First-principles data

Compound, Symmetry, System, Method, Result
intermetallic V2MoFe(100) slab, "Fm-3m, cubic", "terminated by MoFe over 2 V and, on the other side, terminated by 2 V over MoFe", DFT (r2SCAN), mean specific surface energy 2.93 J m-2; half the trace of the mean surface stress tensor (tensile positive) 1.4 N/m
AlNb4Te4Se4(100) slab, "F-43m, cubic", "terminated by Te2Se over Se and, on the other side, terminated by Te2Se2 over Nb", r2SCAN+rVV10, mean specific surface energy 0.47 J m-2; half the trace of the mean surface stress tensor (tensile positive) 1.1 N/m
intermetallic NbW5(010) slab, "Cmmm, orthorhombic", "terminated by 2 W over 2 W and, on the other side, terminated by NbW over 2 W", DFT (r2SCAN), mean specific surface energy 4.11 J m-2; half the trace of the mean surface stress tensor (tensile positive) 3.2 N/m
ε-Fe5Al8(211) slab, -, "terminated by a half-occupied layer of Al over 2 Al and 2 Al and, on the other side, terminated by a half-occupied layer of Al over FeAl", DFT (r2SCAN), mean specific surface energy 1.72 J m-2; half the trace of the mean surface stress tensor (tensile positive) 2.1 N/m
Ru2MnAl, Fm-3m, "(100) surface, ending in 2 Ru over MnAl and, on the other side, ending in MnAl over 2 Ru", DFT (r2SCAN), mean specific surface energy 2.75 J m-2; half the trace of the mean surface stress tensor (tensile positive) 1.0 N/m
Hg2SeS(0001) slab, "P3m1, trigonal", "terminated by Hg over S and, on the other side, terminated by Se over Hg", r2SCAN+rVV10, mean specific surface energy 0.66 J m-2; half the trace of the mean surface stress tensor (tensile positive) -0.6 N/m
Heusler Ru2NbAl(111) slab, -, "terminated by a half-occupied layer of Ru over Al and, on the other side, terminated by a half-occupied layer of Ru over Nb", DFT (r2SCAN), mean specific surface energy 3.33 J m-2; half the trace of the mean surface stress tensor (tensile positive) 2.8 N/m
Sr3MnN4 (strontium manganese nitride), "P1, triclinic", "(001) face, terminated by Sr over Sr and Sr and, on the other side, terminated by SrN over N", DFT (r2SCAN), mean specific surface energy 0.85 J m-2; half the trace of the mean surface stress tensor (tensile positive) 0.4 N/m
Fe6AlGe (iron aluminum germanide), "P4/mmm, tetragonal", "(100) face, terminated by 4 Fe over Fe2AlGe and, on the other side, terminated by Fe2AlGe over 4 Fe", DFT (r2SCAN), mean specific surface energy 2.22 J m-2; half the trace of the mean surface stress tensor (tensile positive) 2.5 N/m
Sr3Cr2MoO9, P-3m1, "(10-11) surface, ending in SrO over CrO2, SrO and MoO2 and, on the other side, ending in CrO2 over SrO and MoO2", r2SCAN+U, mean specific surface energy 1.48 J m-2; E − E_VBM of occupied surface states 0.85 eV; half the trace of the mean surface stress tensor (tensile positive) -0.5 N/m
Cu6GaO8 (copper gallium oxide), "Fm-3m, cubic", "(111) face, terminated by O over 3 Cu and, on the other side, terminated by 3 O over Cu3Ga", DFT (r2SCAN), mean specific surface energy 0.89 J m-2; half the trace of the mean surface stress tensor (tensile positive) 3.3 N/m
Ba3FeIr2O9 (barium iron iridium oxide), "P6_3/mmc, hexagonal", "(0001) face, terminated by Fe over 3 O and, on the other side, terminated by 3 O over Ba", DFT (r2SCAN), mean specific surface energy 1.10 J m-2; half the trace of the mean surface stress tensor (tensile positive) -0.8 N/m
Cu2TeS3(110) slab, "Cc, monoclinic", "terminated by S over Te and CuS and, on the other side, terminated by Te over S and Cu", DFT (r2SCAN), mean specific surface energy 0.30 J m-2; half the trace of the mean surface stress tensor (tensile positive) 0.6 N/m
SrAlSiH(10-10) slab, "P3m1, trigonal", "terminated by AlH over Si and, on the other side, terminated by Sr over Si", DFT (r2SCAN), mean specific surface energy 0.99 J m-2; bulk CBM minus lowest unoccupied surface-state energy 0.15 eV; half the trace of the mean surface stress tensor (tensile positive) 1.2 N/m
ilmenite-type silver bismuthate(10-11) slab, -, terminated by a half-occupied layer of Ag over O, DFT (r2SCAN), mean specific surface energy 0.70 J m-2; half the trace of the mean surface stress tensor (tensile positive) 0.8 N/m
Sc5Ag4In, P4/mmm, "(001) surface, ending in Sc over Ag, Sc, Ag, Sc and In and, on the other side, ending in Ag over Sc, Ag, Sc and In", DFT (r2SCAN), mean specific surface energy 1.41 J m-2; half the trace of the mean surface stress tensor (tensile positive) 0.8 N/m
intermetallic LaRhPd(001) slab, "Imma, orthorhombic", "terminated by 2 Pd over La and, on the other side, terminated by La over 2 Rh", DFT (r2SCAN), mean specific surface energy 1.32 J m-2; half the trace of the mean surface stress tensor (tensile positive) 1.5 N/m
intermetallic Fe7Co(013) slab, "Immm, orthorhombic", "terminated by Fe over Fe, Fe and Co and, on the other side, terminated by Fe over Fe, Fe, Fe and Co", DFT (r2SCAN), mean specific surface energy 2.57 J m-2; half the trace of the mean surface stress tensor (tensile positive) 2.1 N/m
intermetallic SrZn2Sn2(001) slab, "P2_1/m, monoclinic", "terminated by a half-occupied layer of Sr over Sn and, on the other side, terminated by a half-occupied layer of Sr over Zn", DFT (r2SCAN), mean specific surface energy 0.95 J m-2; half the trace of the mean surface stress tensor (tensile positive) 0.6 N/m
ScIr3B4 (scandium iridium boride), "P6_3/m, hexagonal", "(10-10) face, terminated by Ir over ScIr and, on the other side, terminated by Ir over B", DFT (r2SCAN), mean specific surface energy 2.25 J m-2; half the trace of the mean surface stress tensor (tensile positive) 2.5 N/m
intermetallic TiRhPtIn(001) slab, "I-4m2, tetragonal", "terminated by TiIn over RhPt and, on the other side, terminated by RhPt over TiIn", DFT (r2SCAN), mean specific surface energy 2.04 J m-2; half the trace of the mean surface stress tensor (tensile positive) 1.5 N/m
SrRh6SiAs3(0001) slab, "P-6m2, hexagonal", "terminated by SrRh3Si over Rh3As3 and, on the other side, terminated by Rh3As3 over SrRh3Si", DFT (r2SCAN), mean specific surface energy 1.63 J m-2; half the trace of the mean surface stress tensor (tensile positive) 2.0 N/m
A15 Zr3Sn(110) slab, -, "terminated by Sn over Zr and, on the other side, terminated by Zr over Zr and Zr", DFT (r2SCAN), mean specific surface energy 1.66 J m-2; half the trace of the mean surface stress tensor (tensile positive) 1.6 N/m
intermetallic CeFe2Al10(111) slab, "Cmcm, orthorhombic", "terminated by Al over Al and Al and, on the other side, terminated by 2 Al over 2 Al and CeAl", DFT (r2SCAN), mean specific surface energy 1.58 J m-2; half the trace of the mean surface stress tensor (tensile positive) 1.0 N/m
Cu4Ge (copper germanide), "I4/m, tetragonal", "(110) face, terminated by Ge over Cu and, on the other side, terminated by Cu over Cu and Cu", DFT (r2SCAN), mean specific surface energy 1.46 J m-2; half the trace of the mean surface stress tensor (tensile positive) 2.0 N/m
Sr2Ag2Sn, C2/c, "(001) surface, ending in 2 Ag over Sr and, on the other side, ending in Sr over Sn", DFT (r2SCAN), mean specific surface energy 0.72 J m-2; half the trace of the mean surface stress tensor (tensile positive) 0.7 N/m
intermetallic CaNiGa6(100) slab, "P4/mmm, tetragonal", "terminated by CaNiGa2 over 4 Ga and, on the other side, terminated by 4 Ga over CaNiGa2", DFT (r2SCAN), mean specific surface energy 0.96 J m-2; half the trace of the mean surface stress tensor (tensile positive) 1.9 N/m
CaIn, Pm-3m, "(111) surface, ending in In over Ca and, on the other side, ending in Ca over In", DFT (r2SCAN), mean specific surface energy 0.85 J m-2; half the trace of the mean surface stress tensor (tensile positive) 0.7 N/m
AgInSeS(110) slab, "I2_12_12_1, orthorhombic", "terminated by AgInSe2 over S and, on the other side, terminated by S over AgIn", r2SCAN+rVV10, mean specific surface energy 0.51 J m-2; half the trace of the mean surface stress tensor (tensile positive) 0.5 N/m
MgZnPtO4 (magnesium zinc platinum oxide), "Imma, orthorhombic", "(001) face, terminated by Pt2O4 over Zn and, on the other side, terminated by Zn over 2 O", DFT (r2SCAN), mean specific surface energy 1.52 J m-2; E − E_VBM of occupied surface states 0.27 eV; bulk CBM minus lowest unoccupied surface-state energy 0.39 eV; half the trace of the mean surface stress tensor (tensile positive) 1.5 N/m
C15 NbCr2, Fd-3m, "(100) surface, ending in 2 Cr over Nb and, on the other side, ending in Nb over 2 Cr", DFT (r2SCAN), mean specific surface energy 3.37 J m-2; half the trace of the mean surface stress tensor (tensile positive) 3.4 N/m
Pt2ZrAl, P63/mmc, "(0001) surface, ending in Pt over Al and, on the other side, ending in Zr over Pt", DFT (r2SCAN), mean specific surface energy 2.02 J m-2; half the trace of the mean surface stress tensor (tensile positive) 0.7 N/m